MgZn3Se2Te2 [P3m1], -1.2% biaxial strain in the (0001) plane
functional: HSE06
remark: without LO-TO splitting
highest-frequency Γ mode without LO–TO splitting: 309 1/cm

Sr2Mg3O5 [Immm], -0.8% uniaxial strain along [001]
functional: HISS
remark: without LO-TO splitting
highest-frequency Γ mode without LO–TO splitting: 645 1/cm

TiSnS4 [Cm]
functional: r²SCAN+D3(BJ)
mean atomic volume: 21.3 Å³/atom

TaZr2 [Cmmm], on the lattice of TaNb2
functional: r2SCAN
near-Fermi-level density of states (DOS, window half-width ≈ 0.2 eV): 1.431 states/eV per atom
Drude ħω_p (rms average over x, y and z): 6.867 eV
direction-averaged ρλ: 5.314 10⁻¹⁶ Ω m²

Zr2CuAs4 [P-4m2]
functional: HISS
remark: without LO-TO splitting
highest-frequency Γ mode without LO–TO splitting: 236 1/cm

silicon monosulfide (SiS) [Cmc21], +3% biaxial strain in the (010) plane
functional: rVV10
remark: without LO-TO splitting
highest-frequency Γ mode without LO–TO splitting: 542 1/cm

SnSi2 [I-4m2]
functional: PET-OMAD-S (machine-learned potential)
remark: without LO-TO splitting
highest-frequency Γ mode without LO–TO splitting: 435 1/cm

Zn2Cd2SSeTe2 [Fmm2]
functional: PBEsol
mean atomic volume: 27.0 Å³/atom

ScRhZn4 [F-43m]
functional: BLYP
mean atomic volume: 15.2 Å³/atom

NaMgSb [P4/nmm]
functional: BEEF-vdW
ΔHf: -0.50 eV atom⁻¹

LaSi2NbO8 [I-4m2]
functional: LDA
ΔHf: -3.12 eV atom⁻¹

SiGeCl4 [Pmn21], +3% biaxial strain in the (100) plane
functional: PET-OMat-S+D3(BJ) (machine-learned potential)
mean atomic volume: 30.4 Å³/atom